Simulation summary

At the DFT-PBEsol level, a neutral Fe vacancy (site 1 of 2) in tetragonal Fe$_3$Al$_5$ [P4/mmm, #123] (32-atom cell) shows a mean outward shift of the defect site's first shell of neighbours of -0.064 Å and a largest shift of a host atom of 0.079 Å. At the DFT (r2SCAN) level, a neutral Co vacancy in TaMnCo2 [Fm-3m] (32-atom cell) shows a mean outward shift of the defect site's first shell of neighbours of -0.060 Å and a largest shift of a host atom of 0.094 Å. According to DFT (r2SCAN), a neutral C vacancy (site 1 of 3) in rhombohedral Hf$_8$C$_5$N$_3$ [R$\bar{3}$m, #166] (32-atom cell) has a mean outward shift of the defect site's first shell of neighbours of 0.050 Å and a largest shift of a host atom of 0.052 Å. According to DFT (r2SCAN), a neutral Al vacancy (2-fold site) in hexagonal BaPd$_2$Al$_9$ [P6/mmm, #191] (24-atom cell) has a mean outward shift of the defect site's first shell of neighbours of -0.051 Å and a largest shift of a host atom of 0.060 Å. At the DFT (r2SCAN) level, neutral antisite In on the Au sublattice in hexagonal Pd$_2$Au$_3$AgIn$_3$ [P$\bar{6}$2m, #189] (27-atom cell) shows a mean outward shift of the defect site's first shell of neighbours of 0.028 Å and a largest shift of a host atom of 0.115 Å. According to DFT (r2SCAN), a neutral W vacancy (next to 4 Ge and 6 Si) in tetragonal W$_2$Mo$_2$GeSi$_7$ [P4mm, #99] (48-atom cell) has a mean outward shift of the defect site's first shell of neighbours of -0.040 Å and a largest shift of a host atom of 0.085 Å. At the DFT (r2SCAN) level, a neutral Y vacancy in tetragonal Y$_2$FeAl$_4$Ge$_2$ [I4/mmm, #139] (36-atom cell) shows a mean outward shift of the defect site's first shell of neighbours of -0.054 Å and a largest shift of a host atom of 0.112 Å. At the DFT (r2SCAN) level, a neutral vanadium vacancy in tetragonal VWCr$_2$ [P4/mmm, #123] (32-atom cell) shows a mean outward shift of the defect site's first shell of neighbours of -0.016 Å and a largest shift of a host atom of 0.016 Å. At the DFT (r2SCAN) level, a neutral Rh vacancy in Ru2RhAl3 [P-3m1] (36-atom cell) shows a mean outward shift of the defect site's first shell of neighbours of 0.023 Å and a largest shift of a host atom of 0.034 Å. According to DFT (r2SCAN), neutral antisite Al on the In sublattice (site 4 of 4) in rhombohedral In$_4$GaAl$_2$As$_7$ [R3m, #160] (42-atom cell) has a mean outward shift of the defect site's first shell of neighbours of -0.144 Å and a largest shift of a host atom of 0.171 Å. According to DFT (r2SCAN), a neutral Si vacancy in tetragonal Ta$_3$Si$_2$ [P4/mbm, #127] (30-atom cell) has a mean outward shift of the defect site's first shell of neighbours of -0.030 Å and a largest shift of a host atom of 0.164 Å. At the DFT (r2SCAN) level, a neutral S vacancy (site 1 of 2) in monoclinic Y$_4$SiSeS$_2$ [P2/m, #10] (32-atom cell) shows a mean outward shift of the defect site's first shell of neighbours of 0.022 Å and a largest shift of a host atom of 0.042 Å. According to DFT (r2SCAN), neutral antisite Ag on the Au sublattice (next to 3 Ag, 7 Au and 2 Pt) in orthorhombic PtAu$_4$Ag [Cmc2$_1$, #36] (36-atom cell) has a mean outward shift of the defect site's first shell of neighbours of -0.005 Å and a largest shift of a host atom of 0.012 Å. According to DFT (r2SCAN), a neutral Mg vacancy (6-fold site) in Mg2Pd [I41/amd] (48-atom cell) has a mean outward shift of the defect site's first shell of neighbours of -0.089 Å and a largest shift of a host atom of 0.112 Å. At the DFT-PBEsol level, a neutral Au vacancy (site 1 of 4) in triclinic Au$_7$Sb$_3$ [P$\bar{1}$, #2] (30-atom cell) shows a mean outward shift of the defect site's first shell of neighbours of -0.052 Å and a largest shift of a host atom of 0.230 Å. According to DFT (r2SCAN), neutral antisite La on the Ir sublattice in rhombohedral La$_8$Ir$_3$Te$_4$Se [R$\bar{3}$m, #166] (32-atom cell) has a mean outward shift of the defect site's first shell of neighbours of 0.260 Å and a largest shift of a host atom of 0.604 Å.